{"compound": "MnBaC", "space_group": "P4/nmm", "method": "r2SCAN+rVV10", "volume-normalised absorption cross-section of a small spherical particle in water over 400–700 nm [μm²/μm³]": 25, "volume-normalised absorption cross-section of a small spherical particle in water over 700–1350 nm [μm²/μm³]": 7.8}